Simulation summary

DD-r2SCAN gives a H interstitial defect paired with a N interstitial defect in m-HfO2 (charge-state-specific ground-state geometry) (remark: the pair may not be bound; not checked against measurements) a transition level above valence band (+3/+2) of 2.32 eV, a pressure coefficient of the transition level's height above the valence band (+3/+2) of -12 meV/GPa and a pressure coefficient of the transition level's depth below the conduction band (+3/+2) of 20 meV/GPa.
ωB97X-D3(BJ) gives gaseous Zr(NMe2)2(OH)2 (name: bis(dimethylamido)dihydroxozirconium) a Hirshfeld charge on the Zr atom of 0.76 e, a least positive Hirshfeld charge on one dimethylamido ligand of -0.16 e, a most positive Hirshfeld charge on one dimethylamido ligand of -0.13 e and a Hirshfeld charge on each hydroxo ligand of -0.23 e.
transition-state theory on HSE06-D3(BJ)//r2SCAN+rVV10 with a ωB97M-V cluster correction gives the reaction Ge2H6(g) → Ge2H5* + H* (dissociative adsorption) at the two atoms of one dimer (bare Si and bare Si) on otherwise H-terminated Si(001)-(2×1) (2.36 nm² simulation cell) (remark: r2SCAN+rVV10 missed its lab check on barriers) a log10 of the rate constant of crossing the barrier in s⁻¹ (from the adsorbed state, 800 °C) of 10.8 and a log10 of the rate constant of crossing the barrier in s⁻¹ (from the adsorbed state, 1000 °C) of 11.0.
DFT-HSE06 predicts that Y3Os (space group Pnma) (r2SCAN structure, axes c < a < b) has a ballistic conductance per area (across the (111) plane) of 0.230 ×10¹⁵ S/m².
r2SCAN + Boltzmann transport with a constant relaxation time predicts that ScNi2Ga (space group Fm-3m) (r2SCAN structure) (remark: this method missed its lab check on Hall coefficients for a constant mean free path) has an ordinary weak-field Hall coefficient at 295 K (negative if electron-like) of 0.847 ×10⁻¹⁰ m³/C.
binary-encounter-Bethe (BEB) theory on Hartree-Fock orbitals with an ωB97M-V threshold predicts that gaseous Mo(MeCp)(CO)(NO) (name: carbonyl(methylcyclopentadienyl)(nitrosyl)molybdenum) (remark: not checked against measurements; its ionization threshold is unsure; Hartree-Fock's electronic state may differ from DFT's) has an electron-impact ionization rate coefficient (Maxwellian electrons, kT = 2 eV) of 1.3e-15 m³/s, an electron-impact ionization rate coefficient (Maxwellian electrons, kT = 3 eV) of 7.5e-15 m³/s, an electron-impact ionization rate coefficient (Maxwellian electrons, kT = 5 eV) of 3.7e-14 m³/s and an electron-impact ionization rate coefficient (Maxwellian electrons, kT = 10 eV) of 1.7e-13 m³/s.
DFT-HSE06 gives Ge substituting for N in AlN (charge +2, spin 3/2, about C3v symmetry, nucleus: N with 4 Al at 1.86 to 1.90 Å, 2.96 Å from the atom with the most spin, mean of 3 alike) an isotropic ¹⁴N hyperfine coupling a of 5.80 MHz, an axial ¹⁴N hyperfine coupling b (A∥ = a + 2b) of 1.76 MHz, a quadrupole coupling eQVzz/h of ¹⁴N of -0.25 MHz, a field-gradient asymmetry η of 0.74, a net spin on the atom (in its Voronoi cell) of 0.101 electrons and a net s spin on the atom (in its PAW sphere) of 0.007 electrons.
optB88-vdW//rev-vdW-DF2 predicts that cyclo[C(CH)CCCHCH]* → CHC(C)CHCHC* on Si-terminated NiSi2(111) (remark: the same calculation in rev-vdW-DF2 missed its lab check; the saddle has no imaginary mode on a rigid slab) has an activation barrier from the adsorbed reactant of 1.72 eV.